DFT results

A C atom (in C6H10; bonded to 3 H and C; one of 2 alike) of reacted 3-hexyne (turned into C7H13 (with CH3 from the slab, on Si)) on amorphous SiO<sub>2</sub> slab with 2.1 –OSiMe3/nm² and 2.1 OH/nm² on its surface (adsorbed at an areal density of 0.69/nm²) was studied in PBEsol ΔSCF on r2SCAN+rVV10 geometries (remark: its lab check passed, but had no case like this; one small patch, and a learned potential made the glass; the surface is metastable, as it has a lower form; other products may be lower), where its core-level C 1s binding energy (from the vacuum level of the adsorbate-free surface, calibrated to one measured line) equals 289.51 eV.

A C atom (in C2H5O; bonded to 3 H and C) of reacted EtOH (split into C2H5O (on Al) and H (on O)) on bare amorphous Al2O3 (coverage 0.90 per nm²) was studied in HSE06 ΔSCF on r2SCAN+rVV10 geometries (remark: one small patch, and a learned potential made the glass; other products may be lower), where its core-level C 1s binding energy (from the vacuum level of the adsorbate-free surface, calibrated to one measured line) equals 289.95 eV.

A C atom (bonded to 2 H, C and Al; one of 2 alike) of intact adsorbed AlEt3 on fluorinated m-HfO<sub>2</sub>(-111) at a coverage of 18.3 F atoms nm⁻² (adsorbed at an areal density of 0.76/nm²) was studied in HSE06 ΔSCF on r2SCAN+rVV10 geometries (remark: its lab check passed, but had no case like this; the surface is metastable, as it has a lower form; partly dissociated, with a bond stretched by over 18%; a bond of the surface opens), where its core-level C 1s binding energy (from the vacuum level of the adsorbate-free surface, calibrated to one measured line) equals 289.60 eV.

A C atom (in CHF2; bonded to H and 2 F, and to N of the surface) of reacted CF2 (turned into CHF2 (with H from the slab, on N)) on Si(100)(2×1) with 0.5 ML NH<sub>2</sub> and 0.5 ML H paired on each dimer, with NH<sub>2</sub> confined to one side of the row (adsorbed at an areal density of 0.85/nm²) was studied in r2SCAN ΔSCF on r2SCAN+rVV10 geometries (remark: other products may be lower; less sure, as electrons probably drifted into a level that the hole pulls down), where its core-level C 1s binding energy (from the vacuum level of the adsorbate-free surface, calibrated to one measured line) equals 294.52 eV.